First-principles data

clean Ru(0001), tetrakis(tert-butoxo)hafnium adsorbed on a full inhibitor layer of butanethiol (bound by BuSH → C4H9S* + ½ H2; 5.7 per nm²), less one molecule per cell,, supercell area 1.57 nm², p_gas = 10 Pa by transition-state theory on optB88-vdW//r2SCAN+rVV10 (remark: not checked against measurements; with estimated vibrations) -> log10 of the equilibrium fractional coverage by the intact molecule, ignoring reactions (250 °C) -6.9
monoclinic HfO2(001) film with Ti3AlC(001) top and bottom electrodes, Hf atom (bonded to 5 O at 1.97 to 2.29 Å and 1 N at 2.75 Å; bonded to the added N; 2.7 Å into the monoclinic HfO2(001) from the electrode's outer plane) at interstitial N (0.4 Å outside the electrode's outer plane) in a stack by r2SCAN ΔSCF (remark: atoms' shifts narrowly missed their lab check; one small model of the interface; the stack's own moments are left out; a final state screened by an electron from the metal, up to 1 eV under the poorly screened one; the oxide's binding energies are probably too high) -> difference of the Hf 4f binding energy from that of gaseous HfF4 (the solid's counted from the Fermi level, and the gas's from the vacuum level) -8.86 eV